DFT (PBEsol) run on C40 moly disilicide, (0001)-oriented surface, d_slab = 6.6 Å finished: average nearest-neighbor distance ⟨d_NN⟩ = 2.510 Å, separation of the film's two opposite outermost atomic planes = 4.439 Å, shortest interatomic distance = 2.448 Å
PBE+D3(BJ) run on Mo3ReS8 (Pmm2), neutral Re_Mo center (site 1 of 3), 24-site supercell, all Δμ = 0 relative to the elemental phases finished: formation enthalpy = 1.58 eV
PET-OMat-S (machine-learned potential) run on Ge2Si (Cmcm) finished: cell volume per atom = 22.5 Å³ per atom
rev-vdW-DF2 run on TaMoSe3Te (P3m1), N_Se center (site 1 of 3), site fraction 1/12 finished: mean density of states in a window of roughly ±0.4 eV centred on E_F = 0.372 states/eV per atom
DFT (PBEsol) run on bismuth oxyselenide (I4/mmm), neutral Se_Bi center, 25-site supercell, all Δμ = 0 relative to the elemental phases (remark: doubtful: it includes the strain energy of another functional's geometry) finished: formation enthalpy = 2.81 eV
r²SCAN+D3(BJ) run on KEuAu2Al2 (Cm) finished: largest atomic spin magnetic moment = 6.843 Bohr magnetons
rigid-ion Morse (force field) run on SnSi2O6 (C222) finished: cell volume per atom = 16.8 Å³ per atom
DFT-LDA run on Cr3Se4 (C2/m) finished: total magnetic moment per atom = 1.34 μB per atom
HSEsol run on SnSb2Te4 (R-3m), sheet, 1 layer finished: calculated minimum direct band gap = 0.986 eV
r2SCAN meta-GGA run on 2H-vanadium(IV) telluride, 2D sheet, layer count 4 finished: total magnetic moment per atom = 0.33 μB per atom
PET-MAD-S 1.6 (machine-learned potential) run on Nb4TaC3N2 (Amm2) finished: cell volume per atom = 11.3 Å³ per atom
HSE06 hybrid DFT run on 2H-WSe2 (P63/mmc), Bi substituting for W, 1 in 8 (remark: doubtful) finished: total spin moment m_s of the cell = 1 Bohr magnetons